With r2SCAN+rVV10, we obtain for the reaction 1/2 S2(g) → S(surface) on initially bare Ni(111), after adsorbing 19.2 S per nm² (0.62 nm² cell) (remark: this method missed its lab check; a rebuilt layer, which a real surface needn't reach; its electronic state is in doubt) a mean energy of reaction for building up this coverage from zero of -1.90 eV and a mean reaction energy between 14.4 nm⁻² and this coverage of -1.60 eV.
Calculations on the reaction OH(surface) + 1/2 F2(g) → F(surface) + 1/2 O2(g) + 1/2 H2(g) on AlN(10-10), with one OH on each top Al and one H on each top N, after replacing 6.5 OH per nm² by F (surface area of 0.93 nm² per cell) with RPBE//r2SCAN+rVV10 (remark: not checked against measurements; the starting surface has a lower form) yield a mean energy of reaction for building up this coverage from zero of -0.87 eV.
With HSE06//r2SCAN+rVV10, we obtain for the reaction HF(g) → F(surface) + 1/2 H2(g) on initially bare Si(100), with buckled dimers (p(2×2)), after adsorbing 6.8 F per nm² (1.18 nm² cell) (remark: r2SCAN+rVV10 missed its lab check on metals) a mean energy of reaction for building up this coverage from zero of -1.87 eV.
Calculations on the reaction 1/2 Cl2(g) → Cl(surface) on InP(110) surface carrying 8.2 adsorbed chlorine atoms per nm², with no adsorbates beforehand (surface area of 1.47 nm² per cell) with r2SCAN+rVV10 (remark: this method missed its lab check on metals; a rebuilt layer, which a real surface needn't reach) yield a mean energy of reaction for building up this coverage from zero of -1.81 eV and a mean reaction energy between 5.4 nm⁻² and this coverage of -1.45 eV.
Calculations on the reaction 1/2 Cl2(g) → Cl(surface) on Cl-covered Al(100) at a coverage of 18.9 Cl atoms/nm², starting from the clean surface (surface area of 1.27 nm² per cell) with rev-vdW-DF2//r2SCAN+rVV10 (remark: r2SCAN+rVV10 missed its lab check; a rebuilt layer, which a real surface needn't reach) yield a mean energy of reaction for building up this coverage from zero of -2.11 eV and a mean reaction energy between 12.6 nm⁻² and this coverage of -1.88 eV.
With rev-vdW-DF2//r2SCAN+rVV10, we obtain for the reaction 1/2 Cl2(g) → Cl(surface) on initially bare NiSi(010) surface (Pnma, shortest axis b) at an adsorbed Cl coverage of 7.1 nm⁻² (surface area of 1.13 nm² per cell) (remark: not checked against measurements; a rebuilt layer, which a real surface needn't reach; the starting surface has a lower form) a mean energy of reaction for building up this coverage from zero of -2.01 eV and a mean reaction energy between 3.5 nm⁻² and this coverage of -1.79 eV.
Calculations on the reaction Cl(g) → Cl(surface) on Cl-covered W(110) at a coverage of 10.6 Cl atoms/nm², starting from the clean surface (surface area of 0.85 nm² per cell) with r2SCAN+rVV10 (remark: this method missed its lab check) yield a mean energy of reaction for building up this coverage from zero of -3.96 eV.
With RPA@PBEsol//r2SCAN+rVV10, we obtain for the reaction HCl(g) → HCl(surface, split or whole) on HCl-adsorbed a-Al$_2$O$_3$ (5.4 HCl/nm², initially bare surface) (surface area of 1.11 nm² per cell) (remark: not checked against measurements; a rebuilt layer, which a real surface needn't reach; one patch of a glass that a learned potential made) a mean energy of reaction for building up this coverage from zero of -1.30 eV.